Simulation summary

La<sub>4</sub>PdAg<sub>3</sub> (space group P4/mmm, #123) | r2SCAN+rVV10 | volume: 26.5 Å³/atom
MgNiP (space group P6<sub>3</sub>/mmc, #194) | rev-vdW-DF2 | density of states within about 0.4 eV of the Fermi level: 0.463 states/eV per atom